Formula & Symmetry & Theory & Result \\
\hline
Na2MgNpS4 & P2/m & r²SCAN shifted to the HSE06 gap & static refractive index n(0) 2.20; clamped-ion dielectric permittivity ε(∞) 4.86; RI at 589 nm 2.31; Δn(λ → ∞) 0.167; birefringence at 589 nm 0.207; lowest photon energy with direct absorption coefficient α$_{dir}$ ≥ 1 μm⁻¹ 2.88 eV \\
Ho$_2$CeK$_3$S$_6$ & C2/m, #12 & r²SCAN+rVV10 & electron mass parallel to the b-axis 0.72 mₑ; m$_e$* at 8° from a 0.73 mₑ; effective electron mass at 8° to the ab-plane normal 0.78 mₑ \\
Ca2AlTiSi2O9F & P1 & r²SCAN & stiffness matrix element C$_{11}$ 261 GPa; stiffness matrix element C$_{12}$ 94.7 GPa; stiffness matrix element C$_{13}$ 86.6 GPa; stiffness matrix element C$_{22}$ 264 GPa; stiffness matrix element C$_{23}$ 73.1 GPa; stiffness matrix element C$_{33}$ 218 GPa \\
C$_{13}$H$_8$BrNO$_3$S & P$\bar{1}$, #2 & r²SCAN+rVV10 & ΔE$_f$ -0.03 eV/atom \\
Rh$_{12}$Ni$_3$Cr & P4/mmm, #123 & r²SCAN & average volume of chromium atoms by Bader partitioning 9.4 Å^3; average volume of nickel atoms by Bader partitioning 10.4 Å^3; average volume of rhodium atoms by Bader partitioning 14.3 Å^3 \\
ordered Cs$_{0.5}$Li$_{0.5}$InCl$_4$ & R$\bar{3}$, #148 & r²SCAN+rVV10 & effective mass of electrons 0.63 mₑ \\
Zr2Pd & I4/mcm & r²SCAN & hyperbolic window width 0.00 eV; average interband dielectric loss factor ε″ over the 800–2500 nm band 61 \\
CaLiCs$_2$I$_5$ & Cmc2$_1$, #36 & r²SCAN+rVV10 & E above hull 15 meV per atom; cohesion energy 3.13 eV/atom; crystal density 4.02 g/cc; ΔE$_f$ with SOC -1.707 eV/atom \\